crystal & symmetry & method & density of states at the Fermi energy [per eV per atom] \\
\hline
AuMn$_{2}$Zr$_{3}$ & P4/mmm, tetragonal & r2SCAN & 0.70 \\
PdNi$_{7}$Si$_{8}$ & P-1, triclinic & r2SCAN & 0.27 \\
GaY$_{6}$Sb$_{2}$ & P-62m, hexagonal & r²SCAN+rVV10 & 0.76 \\
Ga$_{8}$As$_{7}$N & F-43m, cubic & r2SCAN & 0.061 \\
CoPt & I41/amd & r2SCAN & 0.70 \\
ScGa & P4/mmm & r2SCAN & 0.53 \\
AlPd$_{2}$Mg$_{2}$ & C2/c, monoclinic & r2SCAN & 0.28 \\
Sc$_{2}$Se & Cmcm, orthorhombic & r2SCAN & 0.74 \\
AlRuVTi & F-43m, cubic & r2SCAN & 0.77 \\
CuAu3Zn6 & P21/m & r2SCAN & 0.23 \\
GaLa$_{4}$PS$_{2}$ & P2/m, monoclinic & r²SCAN+rVV10 & 0.30 \\
Al$_{7}$Cu$_{2}$Ca$_{3}$ & R-3m, rhombohedral & r2SCAN & 0.36 \\